Calculated properties

| crystal | theory | remark | reaction energy (each species adsorbed separately) [eV] |
|---|---|---|---|
| reaction RuCp(CO)2* → RuCp(CO)* + CO* on Ru(0001) | optB88-vdW//rev-vdW-DF2 | this method puts whole depositions too far uphill | -0.17 |